the reactant complex for WCl5 + cyclo[NHSiH2NHSiH2] → W(NHSiH2NHSiH2Cl)Cl4 in the gas phase (doublet; second reactant: a molecular model of a silazane ring of two Si; surface modeled: silicon nitride) was studied in ωB97X-D3(BJ), where its Si–Cl distance (bond formed in the reaction) equals 3.26 angstrom and its Mayer bond order of the new Si–Cl bond made by the reaction equals 0.05.